DFT (r2SCAN) run on Sc5Se6 (C2/m, No. 12) finished: mean linear thermal expansion coefficient at 300 K within the full quasi-harmonic approximation (r2SCAN) = 13.3 10⁻⁶/K, fraction of the positive contribution to thermal expansion canceled by modes with negative Grüneisen parameters at 300 K (r2SCAN) = 0.00 %